- CuMg₂(PO₄)₂ (010) surface in P-1, a half-occupied layer of Cu termination above O, from the bulk band edges: DFT (r2SCAN) E_vac − E_VBM 7.05 eV
- Sr₂Fe₃O₃Se₂ (110) surface in Pbam, Fe termination above O, from the bulk band edges: hybrid DFT (HSE06) E_vac − E_VBM 5.39 eV
- Cu2SiSe2S in Cmc21, (100) surface, ending in Se over Cu, from the bulk band edges: hybrid DFT (HSE06) E_vac − E_VBM 5.42 eV
- SrV₂O(PO₄)₂ (100) surface in Pnma, Sr termination above O, a half-occupied layer of O and P, from the bulk band edges: r2SCAN+U E_vac − E_VBM 2.86 eV
- Cs₃CoBr₅ (101) surface in I4/mcm, a half-occupied layer of Br termination above Br and Cs, from the bulk band edges: hybrid DFT (HSE06) E_vac − E_VBM 7.03 eV
- Ba4ZrO6 in R-3c, (01-12) surface, ending in O over Ba, from the bulk band edges: hybrid DFT (HSE06) E_vac − E_VBM 5.24 eV
- BeSiAsP (011) surface in I2₁2₁2₁, a half-occupied layer of As termination above Be, from the bulk band edges: DFT (r2SCAN) E_vac − E_VBM 4.98 eV
- MnGe(BO₃)₂ (10-14) surface in R-3, O termination above O and B, from the bulk band edges: hybrid DFT (HSE06) E_vac − E_VBM 7.82 eV
- VB2O4 in C2/c, (010) surface, ending in VO2 over 2 B, from the bulk band edges: r2SCAN+U E_vac − E_VBM 4.63 eV
- SbAs₃Se₆ (001) surface in P2₁/m, Se termination above AsSe, from the bulk band edges: hybrid DFT (HSE06) E_vac − E_VBM 5.17 eV
- Cu4TiSe4 in I-42m, (001) surface, ending in half a plane of Cu over 2 Se, from the bulk band edges: hybrid DFT (HSE06) E_vac − E_VBM 4.57 eV
- Y₂SnTe₄ (20-1) surface in C2/m, Te termination above Y, from the bulk band edges: hybrid DFT (HSE06) E_vac − E_VBM 4.90 eV
- CaMgMnF6 in P-31c, (10-11) surface, ending in F over Mg (out of MgF) and F, from the bulk band edges: r2SCAN+U E_vac − E_VBM 6.76 eV
- AgCoPO₄ (011) surface in P-1, 2 O termination above AgCoP, from the bulk band edges: hybrid DFT (HSE06) E_vac − E_VBM 7.48 eV
- SrFeTeO6 in C2, (001) surface, ending in half a plane of Sr over O, from the bulk band edges: DFT (r2SCAN) E_vac − E_VBM 3.63 eV
- Sc₂GeO₅ (110) surface in C2/c, O termination above 2 O, from the bulk band edges: DFT (r2SCAN) E_vac − E_VBM 7.25 eV